IrMnS3 (space group R-3), T = 600 K
functional: r²SCAN
frequency ω at which the normalized cumulative κL reaches 50%: 47 1/cm
frequency ω at which the normalized cumulative κL reaches 90%: 123 1/cm

PdMg6O8 (space group Fm-3m), T = 300 K
functional: r²SCAN
frequency ω at which the normalized cumulative κL reaches 50%: 100 1/cm
frequency ω at which the normalized cumulative κL reaches 90%: 337 1/cm

ReDy3O7 (space group C2221), T = 300 K
functional: r²SCAN
frequency ω at which the normalized cumulative κL reaches 50%: 50 1/cm
frequency ω at which the normalized cumulative κL reaches 90%: 160 1/cm

AgB3O5 (space group Pna21), T = 600 K
functional: r²SCAN
frequency ω at which the normalized cumulative κL reaches 50%: 299 1/cm
frequency ω at which the normalized cumulative κL reaches 90%: 862 1/cm

pyrite-type GeN2, T = 300 K
functional: r²SCAN
frequency ω at which the normalized cumulative κL reaches 50%: 108 1/cm
frequency ω at which the normalized cumulative κL reaches 90%: 261 1/cm

B-type Gd2Si2O7, T = 300 K
functional: r²SCAN
frequency ω at which the normalized cumulative κL reaches 50%: 63 1/cm
frequency ω at which the normalized cumulative κL reaches 90%: 216 1/cm

Cu2BaO4 (space group I41/a), T = 300 K
functional: r²SCAN
frequency ω at which the normalized cumulative κL reaches 50%: 51 1/cm
frequency ω at which the normalized cumulative κL reaches 90%: 154 1/cm

Al4Zr3C6 (space group R-3m), T = 300 K
functional: r²SCAN
frequency ω at which the normalized cumulative κL reaches 50%: 148 1/cm
frequency ω at which the normalized cumulative κL reaches 90%: 323 1/cm

Nb5Si3 (space group I4/mcm), T = 600 K
functional: r²SCAN
frequency ω at which the normalized cumulative κL reaches 50%: 93 1/cm
frequency ω at which the normalized cumulative κL reaches 90%: 148 1/cm

GaZn2O2N (space group Cmc21), T = 600 K
functional: r²SCAN
frequency ω at which the normalized cumulative κL reaches 50%: 66 1/cm
frequency ω at which the normalized cumulative κL reaches 90%: 153 1/cm

La2Mo3O12 (space group C2/c), at 300 K
functional: r²SCAN
frequency ω at which the normalized cumulative κL reaches 50%: 44 1/cm
frequency ω at which the normalized cumulative κL reaches 90%: 238 1/cm

TaRhBa2O6 (space group P63/mmc), T = 600 K
functional: r²SCAN
frequency ω at which the normalized cumulative κL reaches 50%: 62 1/cm
frequency ω at which the normalized cumulative κL reaches 90%: 258 1/cm

Ba3GeO5 (space group P4/ncc), at 300 K
functional: r²SCAN
frequency ω at which the normalized cumulative κL reaches 50%: 44 1/cm
frequency ω at which the normalized cumulative κL reaches 90%: 303 1/cm

ZnMnCrS4 (space group Imma), at 300 K
functional: r²SCAN
frequency ω at which the normalized cumulative κL reaches 50%: 52 1/cm
frequency ω at which the normalized cumulative κL reaches 90%: 137 1/cm

BiTlTe2 (space group R-3m), T = 300 K
functional: r²SCAN+rVV10
frequency ω at which the normalized cumulative κL reaches 50%: 29 1/cm
frequency ω at which the normalized cumulative κL reaches 90%: 85 1/cm

cubic Gd2O3, T = 300 K
functional: r²SCAN
frequency ω at which the normalized cumulative κL reaches 50%: 46 1/cm
frequency ω at which the normalized cumulative κL reaches 90%: 108 1/cm